First-principles data

With r²SCAN shifted to the HSE06 gap, we obtain for SrPd(SeO$_{3}$)$_{2}$ (C2/c) an energy at which direct absorption first reaches 1 per micrometre of 3.90 eV, a computed absorption edge offset above E$_{g}$ of 0.56 eV, an energy at which direct absorption first reaches 10 per micrometre of 5.45 eV, a linear absorption coefficient (direct transitions, 589 nm) of 0.00 per μm and a η$_{max}$ of an ideal 0.5 μm thick solar cell (direct transitions only) of 0.3 %.
Calculations on C$_{18}$H$_{16}$ (P2$_{1}$/c) with r²SCAN+rVV10 shifted to the HSE06 gap yield an energy at which direct absorption first reaches 1 per micrometre of 4.49 eV, a computed absorption edge offset above E$_{g}$ of 0.28 eV, an energy at which direct absorption first reaches 10 per micrometre of 5.20 eV, a linear absorption coefficient (direct transitions, 589 nm) of 0.00 per μm and a η$_{max}$ of an ideal 0.5 μm thick solar cell (direct transitions only) of 0.0 %.
Calculations on Rb$_{3}$Be$_{2}$PaO$_{6}$ (P$\bar{3}$m1) with r²SCAN shifted to the HSE06 gap yield an energy at which direct absorption first reaches 1 per micrometre of 5.06 eV, a computed absorption edge offset above E$_{g}$ of 0.81 eV, an energy at which direct absorption first reaches 10 per micrometre of 5.29 eV, a linear absorption coefficient (direct transitions, 589 nm) of 0.00 per μm and a η$_{max}$ of an ideal 0.5 μm thick solar cell (direct transitions only) of 0.0 %.
Calculations on KSO$_{3}$Cl (Pnma) with r²SCAN shifted to the HSE06 gap yield an energy at which direct absorption first reaches 1 per micrometre of 6.41 eV, a computed absorption edge offset above E$_{g}$ of 0.33 eV, an energy at which direct absorption first reaches 10 per micrometre of 6.86 eV, a linear absorption coefficient (direct transitions, 589 nm) of 0.00 per μm and a η$_{max}$ of an ideal 0.5 μm thick solar cell (direct transitions only) of 0.0 %.
Calculations on C$_{9}$H$_{12}$N$_{4}$O$_{4}$S (P$\bar{1}$) with r²SCAN+rVV10 shifted to the HSE06 gap yield an energy at which direct absorption first reaches 1 per micrometre of 3.99 eV, a computed absorption edge offset above E$_{g}$ of 0.08 eV, an energy at which direct absorption first reaches 10 per micrometre of 4.17 eV, a linear absorption coefficient (direct transitions, 589 nm) of 0.00 per μm and a η$_{max}$ of an ideal 0.5 μm thick solar cell (direct transitions only) of 0.0 %.
Calculations on CsAmW2O8 (C2/c) with r²SCAN shifted to the HSE06 gap yield an energy at which direct absorption first reaches 1 per micrometre of 3.40 eV, a computed absorption edge offset above E$_{g}$ of 0.07 eV, an energy at which direct absorption first reaches 10 per micrometre of 5.41 eV, a linear absorption coefficient (direct transitions, 589 nm) of 0.00 per μm and a η$_{max}$ of an ideal 0.5 μm thick solar cell (direct transitions only) of 1.4 %.
With r²SCAN+U shifted to the HSE06 gap, we obtain for Rb$_{2}$KMnF$_{6}$ (I4/m) an energy at which direct absorption first reaches 1 per micrometre of 6.21 eV, a computed absorption edge offset above E$_{g}$ of 2.52 eV, an energy at which direct absorption first reaches 10 per micrometre of 7.04 eV, a linear absorption coefficient (direct transitions, 589 nm) of 0.00 per μm and a η$_{max}$ of an ideal 0.5 μm thick solar cell (direct transitions only) of 0.1 %.
With r²SCAN+rVV10 shifted to the HSE06 gap, we obtain for C$_{9}$H$_{12}$N$_{4}$O (P$\bar{1}$) an energy at which direct absorption first reaches 1 per micrometre of 4.80 eV, a computed absorption edge offset above E$_{g}$ of 0.06 eV, an energy at which direct absorption first reaches 10 per micrometre of 4.87 eV, a linear absorption coefficient (direct transitions, 589 nm) of 0.00 per μm and a η$_{max}$ of an ideal 0.5 μm thick solar cell (direct transitions only) of 0.0 %.
With r²SCAN+U+rVV10 shifted to the HSE06 gap, we obtain for Mn2VI6 (C2/m) an energy at which direct absorption first reaches 1 per micrometre of 3.55 eV, a computed absorption edge offset above E$_{g}$ of 0.50 eV, an energy at which direct absorption first reaches 10 per micrometre of 4.40 eV, a linear absorption coefficient (direct transitions, 589 nm) of 0.00 per μm and a η$_{max}$ of an ideal 0.5 μm thick solar cell (direct transitions only) of 0.9 %.
Calculations on MgScGaCl$_{6}$ (P$\bar{3}$1c) with r²SCAN+rVV10 shifted to the HSE06 gap yield an energy at which direct absorption first reaches 1 per micrometre of 4.06 eV, a computed absorption edge offset above E$_{g}$ of 0.28 eV, an energy at which direct absorption first reaches 10 per micrometre of 4.17 eV, a linear absorption coefficient (direct transitions, 589 nm) of 0.00 per μm and a η$_{max}$ of an ideal 0.5 μm thick solar cell (direct transitions only) of 0.0 %.
Calculations on CaBi$_{2}$O(BO$_{3}$)$_{2}$ (Pnma) with r²SCAN shifted to the HSE06 gap+SOC yield an energy at which direct absorption first reaches 1 per micrometre of 3.87 eV, a computed absorption edge offset above E$_{g}$ of 0.04 eV, an energy at which direct absorption first reaches 10 per micrometre of 4.21 eV, a linear absorption coefficient (direct transitions, 589 nm) of 0.00 per μm and a η$_{max}$ of an ideal 0.5 μm thick solar cell (direct transitions only) of 0.1 %.
Calculations on KTlSeO$_{4}$ (Cmcm) with r²SCAN shifted to the HSE06 gap+SOC yield an energy at which direct absorption first reaches 1 per micrometre of 4.84 eV, a computed absorption edge offset above E$_{g}$ of 0.06 eV, an energy at which direct absorption first reaches 10 per micrometre of 4.95 eV, a linear absorption coefficient (direct transitions, 589 nm) of 0.00 per μm and a η$_{max}$ of an ideal 0.5 μm thick solar cell (direct transitions only) of 0.0 %.
Calculations on Rb$_{2}$V$_{3}$F$_{8}$ (C2/m) with r²SCAN+U shifted to the HSE06 gap yield an energy at which direct absorption first reaches 1 per micrometre of 4.40 eV, a computed absorption edge offset above E$_{g}$ of 1.42 eV, an energy at which direct absorption first reaches 10 per micrometre of 8.66 eV, a linear absorption coefficient (direct transitions, 589 nm) of 0.00 per μm and a η$_{max}$ of an ideal 0.5 μm thick solar cell (direct transitions only) of 0.2 %.
Calculations on MgGaBO$_{4}$ (Cmcm) with r²SCAN shifted to the HSE06 gap yield an energy at which direct absorption first reaches 1 per micrometre of 5.32 eV, a computed absorption edge offset above E$_{g}$ of 0.41 eV, an energy at which direct absorption first reaches 10 per micrometre of 6.76 eV, a linear absorption coefficient (direct transitions, 589 nm) of 0.00 per μm and a η$_{max}$ of an ideal 0.5 μm thick solar cell (direct transitions only) of 0.0 %.
With r²SCAN shifted to the HSE06 gap, we obtain for CsSr$_{2}$Nb$_{3}$O$_{10}$ (P4/mmm) an energy at which direct absorption first reaches 1 per micrometre of 4.02 eV, a computed absorption edge offset above E$_{g}$ of 1.13 eV, an energy at which direct absorption first reaches 10 per micrometre of 5.06 eV, a linear absorption coefficient (direct transitions, 589 nm) of 0.00 per μm and a η$_{max}$ of an ideal 0.5 μm thick solar cell (direct transitions only) of 0.0 %.
With r²SCAN shifted to the HSE06 gap, we obtain for BaTm$_{2}$O$_{4}$ (Pnma) (remark: 4f levels left out) an energy at which direct absorption first reaches 1 per micrometre of 5.47 eV, a computed absorption edge offset above E$_{g}$ of 0.66 eV, an energy at which direct absorption first reaches 10 per micrometre of 6.67 eV, a linear absorption coefficient (direct transitions, 589 nm) of 0.00 per μm and a η$_{max}$ of an ideal 0.5 μm thick solar cell (direct transitions only) of 0.0 %.
With r²SCAN shifted to the HSE06 gap, we obtain for kukharenkoite-(La) (Ba$_{2}$La(CO$_{3}$)$_{3}$F) an energy at which direct absorption first reaches 1 per micrometre of 6.95 eV, a computed absorption edge offset above E$_{g}$ of 0.35 eV, an energy at which direct absorption first reaches 10 per micrometre of 8.09 eV, a linear absorption coefficient (direct transitions, 589 nm) of 0.00 per μm and a η$_{max}$ of an ideal 0.5 μm thick solar cell (direct transitions only) of 0.0 %.
With r²SCAN shifted to the HSE06 gap, we obtain for Ag$_{2}$TcF$_{6}$ (P4$_{2}$/mnm) an energy at which direct absorption first reaches 1 per micrometre of 4.13 eV, a computed absorption edge offset above E$_{g}$ of 0.36 eV, an energy at which direct absorption first reaches 10 per micrometre of 4.30 eV, a linear absorption coefficient (direct transitions, 589 nm) of 0.00 per μm and a η$_{max}$ of an ideal 0.5 μm thick solar cell (direct transitions only) of 0.0 %.
Calculations on BaMnMo2O8 (R-3) with r²SCAN+U shifted to the HSE06 gap yield an energy at which direct absorption first reaches 1 per micrometre of 3.95 eV, a computed absorption edge offset above E$_{g}$ of 0.07 eV, an energy at which direct absorption first reaches 10 per micrometre of 4.01 eV, a linear absorption coefficient (direct transitions, 589 nm) of 0.00 per μm and a η$_{max}$ of an ideal 0.5 μm thick solar cell (direct transitions only) of 0.1 %.
With r²SCAN shifted to the HSE06 gap, we obtain for TlSrF$_{5}$ (C2/c) an energy at which direct absorption first reaches 1 per micrometre of 5.03 eV, a computed absorption edge offset above E$_{g}$ of 0.09 eV, an energy at which direct absorption first reaches 10 per micrometre of 5.57 eV, a linear absorption coefficient (direct transitions, 589 nm) of 0.00 per μm and a η$_{max}$ of an ideal 0.5 μm thick solar cell (direct transitions only) of 0.0 %.
With r²SCAN+U shifted to the HSE06 gap, we obtain for Rb$_{3}$CoO$_{3}$ (P6$_{3}$/m) an energy at which direct absorption first reaches 1 per micrometre of 3.27 eV, a computed absorption edge offset above E$_{g}$ of 0.06 eV, an energy at which direct absorption first reaches 10 per micrometre of 4.59 eV, a linear absorption coefficient (direct transitions, 589 nm) of 0.00 per μm and a η$_{max}$ of an ideal 0.5 μm thick solar cell (direct transitions only) of 2.2 %.
With r²SCAN+U shifted to the HSE06 gap, we obtain for CaMg$_{14}$FeO$_{16}$ (Pmmm) an energy at which direct absorption first reaches 1 per micrometre of 4.68 eV, a computed absorption edge offset above E$_{g}$ of 1.32 eV, an energy at which direct absorption first reaches 10 per micrometre of 6.18 eV, a linear absorption coefficient (direct transitions, 589 nm) of 0.00 per μm and a η$_{max}$ of an ideal 0.5 μm thick solar cell (direct transitions only) of 0.0 %.
With r²SCAN shifted to the HSE06 gap, we obtain for CaNpZrO$_{6}$ (P$\bar{3}$1c) an energy at which direct absorption first reaches 1 per micrometre of 3.96 eV, a computed absorption edge offset above E$_{g}$ of 0.10 eV, an energy at which direct absorption first reaches 10 per micrometre of 4.99 eV, a linear absorption coefficient (direct transitions, 589 nm) of 0.00 per μm and a η$_{max}$ of an ideal 0.5 μm thick solar cell (direct transitions only) of 0.0 %.
Calculations on PuSBr (Pmmn) with r²SCAN+rVV10 shifted to the HSE06 gap yield an energy at which direct absorption first reaches 1 per micrometre of 2.85 eV, a computed absorption edge offset above E$_{g}$ of 0.18 eV, an energy at which direct absorption first reaches 10 per micrometre of 3.36 eV, a linear absorption coefficient (direct transitions, 589 nm) of 0.00 per μm and a η$_{max}$ of an ideal 0.5 μm thick solar cell (direct transitions only) of 5.8 %.
With r²SCAN shifted to the HSE06 gap, we obtain for LaAg$_{3}$F$_{12}$ (R$\bar{3}$c) an energy at which direct absorption first reaches 1 per micrometre of 3.61 eV, a computed absorption edge offset above E$_{g}$ of 0.03 eV, an energy at which direct absorption first reaches 10 per micrometre of 3.76 eV, a linear absorption coefficient (direct transitions, 589 nm) of 0.00 per μm and a η$_{max}$ of an ideal 0.5 μm thick solar cell (direct transitions only) of 0.8 %.
Calculations on PbBiO(AsO$_{4}$) (C2/m) with r²SCAN shifted to the HSE06 gap yield an energy at which direct absorption first reaches 1 per micrometre of 3.91 eV, a computed absorption edge offset above E$_{g}$ of 0.15 eV, an energy at which direct absorption first reaches 10 per micrometre of 4.94 eV, a linear absorption coefficient (direct transitions, 589 nm) of 0.00 per μm and a η$_{max}$ of an ideal 0.5 μm thick solar cell (direct transitions only) of 0.1 %.
With r²SCAN shifted to the HSE06 gap, we obtain for SrZrWO6 (P-31c) an energy at which direct absorption first reaches 1 per micrometre of 5.20 eV, a computed absorption edge offset above E$_{g}$ of 0.13 eV, an energy at which direct absorption first reaches 10 per micrometre of 5.31 eV, a linear absorption coefficient (direct transitions, 589 nm) of 0.00 per μm and a η$_{max}$ of an ideal 0.5 μm thick solar cell (direct transitions only) of 0.0 %.
Calculations on Ca$_{2}$MnAl$_{2}$Si$_{3}$O$_{12}$(OH) (P2$_{1}$/m) with r²SCAN+U shifted to the HSE06 gap yield an energy at which direct absorption first reaches 1 per micrometre of 3.49 eV, a computed absorption edge offset above E$_{g}$ of 0.03 eV, an energy at which direct absorption first reaches 10 per micrometre of 4.74 eV, a linear absorption coefficient (direct transitions, 589 nm) of 0.00 per μm and a η$_{max}$ of an ideal 0.5 μm thick solar cell (direct transitions only) of 0.7 %.
With r²SCAN+U shifted to the HSE06 gap, we obtain for PmMo3(BO3)4 (R32) (remark: 4f levels left out) an energy at which direct absorption first reaches 1 per micrometre of 4.03 eV, a computed absorption edge offset above E$_{g}$ of 0.10 eV, an energy at which direct absorption first reaches 10 per micrometre of 4.45 eV, a linear absorption coefficient (direct transitions, 589 nm) of 0.00 per μm and a η$_{max}$ of an ideal 0.5 μm thick solar cell (direct transitions only) of 0.0 %.
Calculations on Na3I2Br (Immm) with r²SCAN+rVV10 shifted to the HSE06 gap yield an energy at which direct absorption first reaches 1 per micrometre of 4.86 eV, a computed absorption edge offset above E$_{g}$ of 0.17 eV, an energy at which direct absorption first reaches 10 per micrometre of 5.81 eV, a linear absorption coefficient (direct transitions, 589 nm) of 0.00 per μm and a η$_{max}$ of an ideal 0.5 μm thick solar cell (direct transitions only) of 0.0 %.
With r²SCAN+U+rVV10 shifted to the HSE06 gap, we obtain for K3VCl6 (P21/c) an energy at which direct absorption first reaches 1 per micrometre of 3.19 eV, a computed absorption edge offset above E$_{g}$ of 0.10 eV, an energy at which direct absorption first reaches 10 per micrometre of 4.42 eV, a linear absorption coefficient (direct transitions, 589 nm) of 0.00 per μm and a η$_{max}$ of an ideal 0.5 μm thick solar cell (direct transitions only) of 0.7 %.
Calculations on C$_{14}$H$_{19}$CrNO$_{2}$S$_{2}$ (P$\bar{1}$) with r²SCAN+rVV10 shifted to the HSE06 gap yield an energy at which direct absorption first reaches 1 per micrometre of 3.55 eV, a computed absorption edge offset above E$_{g}$ of 0.05 eV, an energy at which direct absorption first reaches 10 per micrometre of 4.00 eV, a linear absorption coefficient (direct transitions, 589 nm) of 0.00 per μm and a η$_{max}$ of an ideal 0.5 μm thick solar cell (direct transitions only) of 0.7 %.